Computed values

Task: estimate the r2SCAN+rVV10 result for a surface Al atom (bonded to 8 Al, and to Si of the adsorbate; level with the adsorbate-free surface's top heavy atom) beside the adsorbed product of the step SiMe3* → SiMe2* + Me* (earlier: SiMe3(NMe2) dissociates at its bond to NMe2) on clean Al(111) (coverage 0.91 per nm²) (remark: the product may have lower forms).
Answer: minimum Al–Al bond length 2.79 Å, maximum Al–Al bond length 2.89 Å and surface–adsorbate Al–Si bond length 2.63 Å